Simulation summary

crystal & system & method & remark & result \\
\hline
gas-phase ligand exchange between WH$_2$Cl$_3$ and AlH$_3$ to form WH$_3$Cl$_2$ and AlH$_2$Cl & - & ωB97X-D3(BJ) & a structure keeps a stray imaginary mode & W-Cl distance (reacting bond in the first reactant) 2.26 Å; W-Cl Mayer bond order (reacting bond in the first reactant) 1.14; Hirshfeld charge on the W in the first reactant 0.44 e \\
entrance-channel complex of the gas-phase WH(O)Cl$_3$ + AlH$_3$ → WH$_2$(O)Cl$_2$ + AlH$_2$Cl exchange reaction & spin singlet & ωB97X-D3(BJ) & - & W-Cl distance (bond that the reaction breaks) 2.29 Å; W-Cl Mayer bond order (bond that the reaction breaks) 1.11; Al-H distance (bond that the reaction breaks) 1.86 Å; Al-H Mayer bond order (bond that the reaction breaks) 0.27; W-H distance (bond that the reaction forms) 1.77 Å; W-H Mayer bond order (bond that the reaction forms) 0.64 \\